Q: What does DFT-r2SCAN give for CaAu2InS4 [I-42m]?
A: The V/N is 22 A^3/atom.

Q: What does DFT-PBEsol give for PbMg3SeTe3 [P3m1]?
A: The V/N is 34 A^3/atom.